According to HSE06 on r2SCAN geometries, a single interstitial Mo atom in a-Al3O3N (averaged over the lowest-energy site in each cell) (remark: not checked against measurements; a learned potential made the glass) has a transition level (4+/3+) above Ev of 1.62 eV, a triple donor level (3+/2+) above Ev of 1.62 eV, a double donor level (2+/1+) above Ev of 2.83 eV and a donor level (1+/0) above Ev of 3.42 eV.
According to HSE06 hybrid DFT, the C-Zn pair (C_O–Zn_Al) in α-aluminum(III) oxide [R-3c] (charge -1, spin 1, about C1 symmetry, nucleus: O with 4 Al at 1.84 to 1.97 Å, 2.71 Å from the atom with the most spin) has an a_iso(¹⁷O) of -13.6 MHz, an anisotropic part b of the ¹⁷O hyperfine interaction (A∥ = a_iso + 2b) of -3.19 MHz, an e²qQ/h for ¹⁷O of 2.16 MHz, a quadrupole asymmetry parameter of 0.41, a Voronoi spin population of the atom of 0.041 electrons and a site-projected net spin of s character (PAW sphere) of 0.003 electrons.
According to r2SCAN on r2SCAN+rVV10 geometries, a Si atom (bonded to N and 3 C) of intact adsorbed SiMe3(NMe2) on pristine GaN (10-10) facet (surface coverage 1.01 nm⁻²) (remark: at best metastable, as a reacted form is lower) has a net Bader charge of the silicon atom in the ground state of 2.83 e, a Si Bader charge (core-hole state, incl. hole charge) of 1.99 e and a core-hole-induced increase in the adsorbate's Bader electron count (overestimates CT) of 0.16.
At the ωB97M-V//r2SCAN+rVV10 level, the reaction La* + 3 Cl* + CF3COOH(g) → La vacancy + LaCl2(CF3COO)(g) + HCl(g) at a top La atom (originally bonded to 8 Cl) on LaCl3(10-10) (surface unit cell of 1.96 nm²) (remark: r2SCAN+rVV10 missed its lab check on which materials etch) shows an overall reaction energy per removed atom of 5.14 eV.
According to r2SCAN+rVV10, interstitial Cr in orthorhombic Sb2Se3 [Pnma] (remark: a lower state may be missing) has an on-site magnetic moment of Cr in the -1 charge state, integrated over the PAW sphere of 2.98 μB and an on-site magnetic moment of Cr in the -3 charge state, integrated over the PAW sphere of 3.04 μB.
At the optB88-vdW//rev-vdW-DF2 level, the reaction HI* → H* + I* on Ir(111) precovered with 3.1 acac per nm² (1.61 nm² cell, acac: acetylacetonate) (remark: the same calculation in rev-vdW-DF2 missed its lab check on clean surfaces' barriers; the layer has a lower arrangement that the search missed; the barrier may be far too high, as the path may not begin at the reactant's lowest pose; the layer rearranges into a higher form than its reference, and a lower one may exist; the search may have missed a lower arrangement of the layer; the saddle is mainly another motion than the bond's breaking) shows an ETS − EIS, with the adsorbed reactant as initial state of 0.71 eV and an Ea,app (from the gas-phase reactant) of 0.39 eV.
According to RPBE + harmonic transition-state theory on rescaled r2SCAN geometries and vibrations, S migration by the interstitial mechanism in Mo3Si [Pm-3n] (under 1 bar each of H2S and H2, as if the solution stayed dilute and no compound formed) (remark: not checked against measurements) has a log₁₀ of the permeability Φ (atoms m⁻¹ s⁻¹) at 100 °C of -61.7, a log₁₀ of the permeability Φ (atoms m⁻¹ s⁻¹) at 400 °C of -25.2 and a log₁₀ of the permeability Φ (atoms m⁻¹ s⁻¹) at 800 °C of -8.1.
According to r2SCAN+rVV10, a surface Ge atom (bonded to H and 2 Ge, and to Ga of the adsorbate; 0.2 Å above the adsorbate-free surface's top heavy atom) beside reacted GaMe3 (split into C2H6Ga (on Ge) and CH3 (on Ge)) on germanium (100) surface in the 2×1 reconstruction with one hydrogen atom bonded to each dimer atom (surface coverage 0.78 nm⁻²) (remark: other products may be lower) has a bond distance R(Ge–H) of 1.56 Å, a length of the Ge–Ge bond of 2.45 Å and a surface–adsorbate Ge–Ga bond length of 2.44 Å.
At the rev-vdW-DF2 on r2SCAN+rVV10 geometries level, the reaction Si-O + HCl → Si-Cl + H-O of one molecule with one Si-O bond in HfSiO4 glass (mean value for 2 representative bonds) (remark: barely checked against measurements; a learned potential made the glass; probably about 0.2 eV too low, to judge by coupled cluster on molecules; the search is unsure in glasses with a metal; many such bonds gave no path; the molecule may have easier ways to react; at some sites the attacked bond doesn't fully break) shows an energy of the transition state with respect to the separated reactants (free molecule and glass) of 2.27 eV.
According to ωB97X-D3(BJ), the reactant complex of the gas-phase protolysis Si(CH3)3(N(CH3)2) + CH3CH2OH → Si(CH3)3(OCH2CH3) + HN(CH3)2 (singlet) has a d(H–N) for the bond formed by the reaction of 1.92 Å and a H–N Mayer BO (bond made in the reaction) of 0.05.
According to GGA-PBEsol, Si+Sn co-substituted ZrO2 with the tetragonal P42/nmc structure (cation-site fractions: 3.12% Si, 3.12% Sn) (zero external stress, random alloy modelled by one Zr30SiSnO64 SQS) (remark: not checked against measurements) has a smallest pseudocubic lattice constant of 5.063 Å, an intermediate pseudocubic lattice parameter of 5.065 Å and a max(apc, bpc, cpc) of 5.182 Å.
At the r2SCAN ΔSCF on r2SCAN+rVV10 geometries level, a C atom (in C5H16NSi, which has no bond to the surface; bonded to 3 H and N; one of 2 alike) of reacted SiMe3(NMe2) (turned into C5H16NSi (with H from the slab, with no bond to the surface)) on zinc-blende ZnS(110) with one H2S per outermost Zn, two thirds intact and one third as SH + H (surface coverage 0.82 nm⁻²) (remark: not checked against measurements; the surface is metastable, as it has a lower form; other products may be lower) shows an EB(C 1s) − EB(C 1s of C bonded to 3 H and one N in SiMe3(NMe2) gas) of 0.56 eV, a C 1s BE shift (initial-state only, vs. C bound to 3 H and N in TMSDMA gas) of 1.87 eV and a relaxation contribution to the C 1s XPS chemical shift (referenced to C with 3 H and one N as bonded neighbors in TMSDMA vapor) of -1.31 eV.
At the r2SCAN meta-GGA level, S on O's site next to Ta on Hf's site in monoclinic HfO2 [P21/c] (charge +1, on the O site with 3 Hf at 2.04 to 2.14 Å, atom: S with 1 Ta at 2.32 Å, 4 Hf at 2.40 to 3.21 Å and 8 O at 2.64 to 2.99 Å, part of the defect) shows a net Bader charge on S in the ground state of -1.03 e.
At the r2SCAN ΔSCF level, an N atom (bonded to 6 Ti at 2.05 to 2.20 Å; bonded to the added Ti; in the electrode's outer plane) at Ti on Si's site (2.1 Å into the amorphous SiO2 from the electrode's outer plane) in a stack of TiN(001)/a-SiO2/TiN(001) stack with 1.7 extra O atoms per nm² (remark: atoms' shifts narrowly missed their lab check; one small model of the interface) shows a XPS binding-energy shift of N 1s from the same atom's defect-free value of 0.04 eV.
At the rev-vdW-DF2//r2SCAN+rVV10 level, the etch step (*Si)2GeCl2 → the surface without it + GeCl2(g) (GeCl2 leaving; once the site has reacted with 1 HCl) on Si0.5Ge0.5(100)-(2×1), with one Cl on each dimer atom (at the Ge that starts bonded to Cl at 2.17, Cl at 2.19, Si at 2.41 and Si at 2.43 Å, whose 2.43 Å bond breaks, whose 2.41 Å bond breaks, 1.22 nm² cell) (remark: not checked against measurements; includes the strain of a crowded layer; one random arrangement of the alloy) shows a reaction energy to the adsorbed products, before desorption of 1.03 eV.
At the DFT-LDA level, h-BN-like AlN with 8.33% Y substitution on the cation sublattice, layers constrained to be planar (in-plane cell vectors of the wurtzite phase's (0001) plane scaled by -2% biaxial strain, one special quasi-random Al44Y4N48 cell) (remark: the same calculation in HSE06 missed its lab check) shows a computed band gap Eg (counting any defect levels) of 2.6 eV.
According to LAK on r2SCAN geometries, an O atom (bonded to 3 In and 1 Zn; 3.20 Å from the defect) at interstitial H (charge -1; as H on metal; nearest metals In at 2.0 Å, In at 2.0 Å, Zn at 2.6 Å, Zn at 3.0 Å and Ga at 3.2 Å) in amorphous In-Ga-Zn oxide (In:Ga:Zn = 5:1:3) (remark: such values missed their lab check; a learned potential made the glass; usually not the lowest form at this charge) has a ¹⁷O C_Q of -1.41 MHz.
At the GGA-PBEsol level, calcium at the Σ3 (110) twist boundary in body-centered cubic molybdenum (one impurity atom per 0.84 nm²) (remark: only its sign in r2SCAN was checked against measurements) shows a Rice-Wang embrittlement energy per solute atom, signed negative for embrittlers and positive for cohesion enhancers, solute not redistributed after cleavage of -3.19 eV.
According to RPBE//rev-vdW-DF2, the fragmentation of adsorbed Ni(PF3)3 into Ni(PF3)2 and PF3 adspecies on Al-terminated NiAl(100) (remark: this method puts whole depositions too far uphill) has an energy of reaction with all species adsorbed separately of -2.28 eV.
According to r2SCAN+rVV10, the 180° DW on (11-20) in wurtzite-type Zn0.750Be0.250O (armchair inversion domain boundary, single random configuration of 240 sites) has a ⟨d(Zn)⟩ in the domain interior of 1.957 Å, a ⟨d(Be)⟩ in the domain interior of 1.702 Å, an avg. Zn bond length, DW region of 1.954 Å and an avg. Be bond length, DW region of 1.692 Å.
According to r2SCAN meta-GGA, an unsupported nanowire of diameter 1.36 nm with its axis along [110], made of AlSc [Pm-3m] (36-atom Al18Sc18 repeat unit, axial transport at 300 K, atomic-sphere projection) (remark: magnetic here, unlike the bulk, perhaps spuriously; functionals differ widely on its moments) has a proportion of the total ballistic conductance G_bal on atoms with reduced coordination of 72.0 %.
According to HSE06 hybrid DFT, the vacancy-H pair (v_As–H_i) in GaAs (gallium monoarsenide) (total magnetic moment 1 μB for q = +1 and 0 μB for q = 0) (remark: one charge is never the lowest (negative U); such energies were too low in their lab check) has a classical (Franck-Condon) emission energy for radiative electron capture at charge +1 of 0.26 eV and a vertical optical transition energy for hole ionization at q = +1 of 1.09 eV.
According to HSE06 on r2SCAN+rVV10 geometries, vacancy-compensated Pr-doped Pca2₁ HfO2, Pr on 6.25% of cation sites and vacancies on 1.56% of O sites (no applied stress, Hf30Pr2O63 quasirandom supercell (one configuration), homogeneous reversal via polar-spacer layer interchange) (remark: not checked against measurements; may be too low, as this method's own top may lie elsewhere; another path to the same state is lower) has an activation barrier for ferroelectric switching of 47.1 meV per formula unit.
At the binary-encounter-Bethe (BEB) theory on Hartree-Fock orbitals with an ωB97M-V threshold level, gaseous Mg(tBu)Cl (name: (tert-butyl)chloromagnesium) (remark: this method missed its lab check) shows a peak total electron-impact ionisation cross-section of 16.8 Å².